{"formula": "alpha-silicon nitride", "sg": "P31c, no. 159", "case": "Rh incorporated on the Si sublattice (RhSi), 6c site, 4-fold coordinated by nitrogen, average site–N distance 1.74 Å", "xc": "DD-RSH-CAM", "remark": "this charge state isn't settled", "d_min(Rh–N), q = +1 [angstrom]": 1.80, "off-centre displacement of the Rh atom at charge +1 [angstrom]": 0.32, "d_min(Rh–N), q = 0 [angstrom]": 1.84, "off-centre displacement of the Rh atom at charge 0 [angstrom]": 0.33, "d_min(Rh–N), q = -1 [angstrom]": 1.91, "off-centre displacement of the Rh atom at charge -1 [angstrom]": 0.31}